formula; case; theory; remark; result
reaction Rh(hfac)(CO)2* + O* → Rh(CO)2* + CF3C(O)2CHC(CF3)O* on Rh(211); hfac: hexafluoroacetylacetonate; harmonic transition-state theory on optB88-vdW//rev-vdW-DF2; "the same calculation in rev-vdW-DF2 missed its lab check on barriers; the path may rise further; the barrier may be too low, as DFT didn't follow the whole path; a much lower path may exist; only an estimate, as no saddle converged"; "log10 of the site-normalized forward rate constant in s⁻¹ at unit coverages, 200 °C -2.0; log10 of the site-normalized forward rate constant in s⁻¹ at unit coverages, 300 °C 0.4; log10 of the site-normalized forward rate constant in s⁻¹ at unit coverages, 400 °C 2.2; log10 of the backward rate constant in site⁻¹ s⁻¹ at 300 °C and unit coverages 7.1"
CH₃CH(a) → CH₂CH(a) + H(a) on Al₃Sc(111)-Al/Sc; -; harmonic transition-state theory on rev-vdW-DF2; this method missed its lab check on barriers; "decadic logarithm of the forward rate coefficient in s⁻¹ at 200 °C 3.3; decadic logarithm of the forward rate coefficient in s⁻¹ at 300 °C 5.0; decadic logarithm of the forward rate coefficient in s⁻¹ at 400 °C 6.2; log10 of the backward rate constant in site⁻¹ s⁻¹ at 300 °C and unit coverages 8.4"